Computed values

DFT (r2SCAN) gives LiLa2Ge6 (Amm2) a density ρ of 6.16 g cm⁻³, an energy relative to competing phases of 102 meV atom⁻¹, a cohesive energy of 4.14 eV per atom and a total density of states (TDOS) at E_F of 0.25 per eV per atom. Experiment gives LiLa2Ge6 (La2AlGe6 type, C2/m) a density of 6.07 g/cm³ (single crystal, X-ray density, single-crystal X-ray diffraction).
r2SCAN+rVV10 predicts that BeGeN2 (Pmc21) has a density ρ of 4.98 g cm⁻³, an energy relative to competing phases of -174 meV atom⁻¹ and a cohesive energy of 5.22 eV per atom.
DFT (r2SCAN) predicts that HgAsP (P41212) has a density ρ of 6.79 g cm⁻³, an energy relative to competing phases of 33 meV atom⁻¹ and a cohesive energy of 2.21 eV per atom.
r2SCAN+rVV10 predicts that NaCuAl2Te4 (Pc) has a density ρ of 4.46 g cm⁻³, an energy relative to competing phases of 51 meV atom⁻¹ and a cohesive energy of 3.40 eV per atom.
DFT (r2SCAN) gives cubic KSrGeNbO₆ (F4̄3m) a density ρ of 5.47 g cm⁻³, an energy relative to competing phases of 40 meV atom⁻¹ and a cohesive energy of 5.61 eV per atom.
r2SCAN+rVV10 predicts that Ga2Al4Sb3As3 (C2) has a density ρ of 4.52 g cm⁻³ and a cohesive energy of 3.59 eV per atom.
DFT (r2SCAN) gives rhombohedral KNb(BO₃)₂ (R3̄) a density ρ of 3.31 g cm⁻³, an energy relative to competing phases of 20 meV atom⁻¹ and a cohesive energy of 6.35 eV per atom.
r2SCAN+rVV10 predicts that tetragonal Ga₄SnSb₂Te (I4̄2m) has a density ρ of 5.51 g cm⁻³, an energy relative to competing phases of 21 meV atom⁻¹ and a cohesive energy of 3.15 eV per atom.
DFT (r2SCAN) predicts that monoclinic Rh₄Pd₆CdSi₅ (Pm) has a density ρ of 9.43 g cm⁻³, a cohesive energy of 5.07 eV per atom and a total density of states (TDOS) at E_F of 0.268 per eV per atom.
r2SCAN+rVV10 gives monoclinic MoTeCl₂O₂F₄ (Cm) a density ρ of 3.76 g cm⁻³ and a cohesive energy of 3.98 eV per atom.
r2SCAN+rVV10 gives monoclinic In₂Te₃Se₂ (C2/m) a density ρ of 5.73 g cm⁻³, an energy relative to competing phases of 10 meV atom⁻¹ and a cohesive energy of 3.02 eV per atom.
vdW-DF3-opt2 gives 1T-MoTe₂ (P3̄m1) a density ρ of 7.69 g cm⁻³, an energy relative to competing phases of 173 meV atom⁻¹ and a total density of states (TDOS) at E_F of 0.36 per eV per atom. In experiments on MoTe2 (P63/mmc), the density is 7.7 g/cm³.
DFT (r2SCAN) gives hexagonal KTaS₂ (P6₃/mmc) a density ρ of 5.95 g cm⁻³, an energy relative to competing phases of 49 meV atom⁻¹ and a cohesive energy of 5.01 eV per atom.
DFT (r2SCAN) gives hexagonal AlTi₆N₄ (P6₃/mmc) a density ρ of 4.85 g cm⁻³, a cohesive energy of 6.21 eV per atom and a total density of states (TDOS) at E_F of 0.378 per eV per atom.
DFT (r2SCAN) predicts that trigonal Ca₉Pd (P3̄m1) has a density ρ of 1.93 g cm⁻³, an energy relative to competing phases of 42 meV atom⁻¹, a cohesive energy of 2.41 eV per atom and a total density of states (TDOS) at E_F of 0.61 per eV per atom.
DFT (r2SCAN) gives W3Al (Fm-3m) a density ρ of 15.46 g cm⁻³, an energy relative to competing phases of 226 meV atom⁻¹, a cohesive energy of 6.73 eV per atom and a total density of states (TDOS) at E_F of 0.79 per eV per atom.
DFT (r2SCAN) gives orthorhombic GdScWO₆ (Pna2₁) a density ρ of 7.21 g cm⁻³, an energy relative to competing phases of -22 meV atom⁻¹ and a cohesive energy of 6.92 eV per atom.
DFT (r2SCAN) gives Sr7LaPt2 (R-3m) a density ρ of 4.16 g cm⁻³, a cohesive energy of 3.24 eV per atom and a total density of states (TDOS) at E_F of 0.69 per eV per atom.
DFT (r2SCAN) predicts that orthorhombic RaBeSiS₄ (I222) has a density ρ of 3.71 g cm⁻³, an energy relative to competing phases of -5 meV atom⁻¹ and a cohesive energy of 4.55 eV per atom.
r2SCAN+rVV10 gives tetragonal InAlS₂ (I4/mcm) a density ρ of 3.83 g cm⁻³, a cohesive energy of 4.15 eV per atom and a total density of states (TDOS) at E_F of 0.014 per eV per atom.
DFT (PBEsol) predicts that tetragonal MgHfGa₂ (P4/mmm) has a density ρ of 8.24 g cm⁻³ and a total density of states (TDOS) at E_F of 0.33 per eV per atom.
r2SCAN+rVV10 predicts that trigonal Al₂Sb₃ (P3m1) (nonmagnetic calculation) has a density ρ of 4.71 g cm⁻³ and a cohesive energy of 3.31 eV per atom.
r2SCAN+rVV10 gives Ge3SiS8 (P-4m2) a density ρ of 3.18 g cm⁻³, an energy relative to competing phases of 38 meV atom⁻¹ and a cohesive energy of 3.92 eV per atom.
r2SCAN+rVV10 gives NaSrP (P-62m) a density ρ of 3.13 g cm⁻³, an energy relative to competing phases of -85 meV atom⁻¹ and a cohesive energy of 3.21 eV per atom.
DFT (PBEsol) gives α-WB a density ρ of 15.76 g cm⁻³, an energy relative to competing phases of -81 meV atom⁻¹ and a total density of states (TDOS) at E_F of 0.30 per eV per atom. In the lab, it shows a density of 15.744 g/cm³ (α).
r2SCAN+rVV10 gives orthorhombic Hg₃Cd₅As₄Br₄ (Pmm2) a density ρ of 6.15 g cm⁻³, an energy relative to competing phases of 29 meV atom⁻¹ and a cohesive energy of 2.12 eV per atom.
DFT (r2SCAN) gives Mg2BeTa6O11 (P3m1) a density ρ of 9.70 g cm⁻³, an energy relative to competing phases of 69 meV atom⁻¹ and a cohesive energy of 6.92 eV per atom.
r2SCAN+rVV10 predicts that Pd4Au6Po4Te7 (C2/m) has a density ρ of 10.94 g cm⁻³, a cohesive energy of 3.33 eV per atom and a total density of states (TDOS) at E_F of 0.50 per eV per atom.
r2SCAN+U gives rhombohedral NiMnO₂ (R3̄m) a density ρ of 6.06 g cm⁻³ and an energy relative to competing phases of 11 meV atom⁻¹.
DFT (r2SCAN) gives cubic Hf₃(BO₃)₄ (I4̄3d) a density ρ of 5.85 g cm⁻³, an energy relative to competing phases of 221 meV atom⁻¹ and a cohesive energy of 7.04 eV per atom.
DFT (r2SCAN) gives orthorhombic Mg₂ZnF₆ (Cmmm) a density ρ of 3.79 g cm⁻³, an energy relative to competing phases of 3 meV atom⁻¹ and a cohesive energy of 4.55 eV per atom.
DFT (r2SCAN) gives monoclinic RbGaP₂ (P2₁) a density ρ of 3.43 g cm⁻³, an energy relative to competing phases of 5 meV atom⁻¹ and a cohesive energy of 3.14 eV per atom.